Calculated properties

According to G0W0@ωB97X-D3(BJ)//ωB97X-D3(BJ), gaseous TaClBr3 (name: tribromochlorotantalum) (remark: not checked against measurements) has a BE of occupied level 13 (levels counted from the highest, degeneracies grouped) of 24.1 eV and a BE of occupied level 14 (levels counted from the highest, degeneracies grouped) of 25.1 eV. At the G0W0@ωB97X-D3(BJ)//ωB97X-D3(BJ) level, gaseous TaCl(NMe2) (name: chloro(dimethylamido)tantalum) (remark: not checked against measurements; a ground state's spin is unsure; spin-contaminated) shows a BE of occupied level 13 (levels counted from the highest, degeneracies grouped) of 20.7 eV, a BE of occupied level 14 (levels counted from the highest, degeneracies grouped) of 23.7 eV, a BE of occupied level 15 (levels counted from the highest, degeneracies grouped) of 24.2 eV and a BE of occupied level 16 (levels counted from the highest, degeneracies grouped) of 28.1 eV. At the G0W0@ωB97X-D3(BJ)//ωB97X-D3(BJ) level, gaseous NClBr (name: bromochloronitrogen) (remark: not checked against measurements) shows a BE of occupied level 13 (levels counted from the highest, degeneracies grouped) of 21.4 eV, a BE of occupied level 14 (levels counted from the highest, degeneracies grouped) of 22.2 eV, a BE of occupied level 15 (levels counted from the highest, degeneracies grouped) of 25.8 eV, a BE of occupied level 16 (levels counted from the highest, degeneracies grouped) of 29.4 eV and a BE of occupied level 17 (levels counted from the highest, degeneracies grouped) of 30.2 eV. At the G0W0@ωB97X-D3(BJ)//ωB97X-D3(BJ) level, gaseous Si(GeH3)(OMe)3 (name: (germyl)trimethoxysilane) shows a BE of occupied level 13 (levels counted from the highest, degeneracies grouped) of 18.7 eV. According to G0W0@ωB97X-D3(BJ)//ωB97X-D3(BJ), gaseous AlH(OiPr) (name: hydrido(isopropoxo)aluminium) (remark: not checked against measurements) has a BE of occupied level 13 (levels counted from the highest, degeneracies grouped) of 16.9 eV, a BE of occupied level 14 (levels counted from the highest, degeneracies grouped) of 19.5 eV, a BE of occupied level 15 (levels counted from the highest, degeneracies grouped) of 22.5 eV, a BE of occupied level 16 (levels counted from the highest, degeneracies grouped) of 24.6 eV and a BE of occupied level 17 (levels counted from the highest, degeneracies grouped) of 30.4 eV. According to G0W0@ωB97X-D3(BJ)//ωB97X-D3(BJ), gaseous RhMeF (name: fluoro(methyl)rhodium) (remark: not checked against measurements) has a BE of occupied level 13 (levels counted from the highest, degeneracies grouped) of 14.8 eV, a BE of occupied level 14 (levels counted from the highest, degeneracies grouped) of 14.9 eV, a BE of occupied level 15 (levels counted from the highest, degeneracies grouped) of 22.5 eV and a BE of occupied level 16 (levels counted from the highest, degeneracies grouped) of 33.4 eV. At the G0W0@ωB97X-D3(BJ)//ωB97X-D3(BJ) level, gaseous SnCl(NMe2)2 (name: chlorobis(dimethylamido)tin) (remark: not checked against measurements) shows a BE of occupied level 13 (levels counted from the highest, degeneracies grouped) of 13.9 eV, a BE of occupied level 14 (levels counted from the highest, degeneracies grouped) of 14.1 eV, a BE of occupied level 15 (levels counted from the highest, degeneracies grouped) of 15.2 eV, a BE of occupied level 16 (levels counted from the highest, degeneracies grouped) of 15.5 eV, a BE of occupied level 17 (levels counted from the highest, degeneracies grouped) of 15.9 eV and a BE of occupied level 18 (levels counted from the highest, degeneracies grouped) of 16.7 eV. According to G0W0@ωB97X-D3(BJ)//ωB97X-D3(BJ), gaseous RuBr(CO)3 (name: bromotricarbonylruthenium) (remark: not checked against measurements) has a BE of occupied level 13 (levels counted from the highest, degeneracies grouped) of 17.1 eV, a BE of occupied level 14 (levels counted from the highest, degeneracies grouped) of 17.3 eV, a BE of occupied level 15 (levels counted from the highest, degeneracies grouped) of 19.4 eV, a BE of occupied level 16 (levels counted from the highest, degeneracies grouped) of 19.8 eV, a BE of occupied level 17 (levels counted from the highest, degeneracies grouped) of 20.1 eV and a BE of occupied level 18 (levels counted from the highest, degeneracies grouped) of 22.6 eV. At the G0W0@ωB97X-D3(BJ)//ωB97X-D3(BJ) level, gaseous Ru(cod) (name: (1,5-cyclooctadiene)ruthenium) (remark: not checked against measurements) shows a BE of occupied level 13 (levels counted from the highest, degeneracies grouped) of 14.7 eV, a BE of occupied level 14 (levels counted from the highest, degeneracies grouped) of 15.2 eV, a BE of occupied level 15 (levels counted from the highest, degeneracies grouped) of 16.1 eV, a BE of occupied level 16 (levels counted from the highest, degeneracies grouped) of 16.7 eV, a BE of occupied level 17 (levels counted from the highest, degeneracies grouped) of 17.7 eV and a BE of occupied level 18 (levels counted from the highest, degeneracies grouped) of 19.0 eV. At the G0W0@ωB97X-D3(BJ)//ωB97X-D3(BJ) level, gaseous LaCl2(NHMe) (name: dichloro(methylamido)lanthanum) (remark: not checked against measurements) shows a BE of occupied level 13 (levels counted from the highest, degeneracies grouped) of 25.5 eV, a BE of occupied level 14 (levels counted from the highest, degeneracies grouped) of 26.5 eV, a BE of occupied level 15 (levels counted from the highest, degeneracies grouped) of 26.8 eV and a BE of occupied level 16 (levels counted from the highest, degeneracies grouped) of 27.6 eV. At the G0W0@ωB97X-D3(BJ)//ωB97X-D3(BJ) level, gaseous Cu(MeCp)2 (name: bis(methylcyclopentadienyl)copper) (remark: not checked against measurements) shows a BE of occupied level 13 (levels counted from the highest, degeneracies grouped) of 11.6 eV, a BE of occupied level 14 (levels counted from the highest, degeneracies grouped) of 12.0 eV, a BE of occupied level 15 (levels counted from the highest, degeneracies grouped) of 12.1 eV, a BE of occupied level 16 (levels counted from the highest, degeneracies grouped) of 12.1 eV, a BE of occupied level 17 (levels counted from the highest, degeneracies grouped) of 12.1 eV and a BE of occupied level 18 (levels counted from the highest, degeneracies grouped) of 12.3 eV. At the G0W0@ωB97X-D3(BJ)//ωB97X-D3(BJ) level, gaseous W(O)Et4 (name: tetraethyloxotungsten) (remark: not checked against measurements) shows a BE of occupied level 13 (levels counted from the highest, degeneracies grouped) of 13.2 eV, a BE of occupied level 14 (levels counted from the highest, degeneracies grouped) of 13.3 eV, a BE of occupied level 15 (levels counted from the highest, degeneracies grouped) of 14.4 eV, a BE of occupied level 16 (levels counted from the highest, degeneracies grouped) of 14.8 eV, a BE of occupied level 17 (levels counted from the highest, degeneracies grouped) of 15.3 eV and a BE of occupied level 18 (levels counted from the highest, degeneracies grouped) of 15.8 eV.